{"compound": "hydroxylated w-ZnO(0001) with a bridging OH coverage of 5.6 nm⁻²", "system": "surface Zn atom (bonded to 3 O, and to O of the adsorbate; 1.5 Å below the adsorbate-free surface's top heavy atom) beside the adsorbed product of the step O-Sn(iPr)(NMe2)2* + H2O → O-Sn(iPr)(NMe2)(OH)* + HNMe2 (earlier: Sn(iPr)(NMe2)3 binds at O-H and loses NMe2 as HNMe2), coverage 0.92 × 10¹⁴ cm⁻²", "method": "r2SCAN ΔSCF on r2SCAN+rVV10 geometries", "remark": "its lab check passed, but had no case like this; the slab has an unscreened polarization field; the product may have lower forms", "final-state term of ΔEB(Zn 2p3/2) relative to the substrate peak [eV]": 0.08}